## Mo self-diffusion along the Σ5 (310)[001] symmetric tilt grain boundary in bcc Mo
PBEsol results
remark: the same calculation in r2SCAN missed its lab check
energy barrier for molybdenum-vacancy migration parallel to [001]: 1.18 eV
energy barrier for molybdenum-vacancy migration parallel to [1$\bar{3}$0]: 1.35 eV
Mo SIA migration energy along [001]: 0.10 eV
Mo SIA migration energy along [1$\bar{3}$0]: 1.04 eV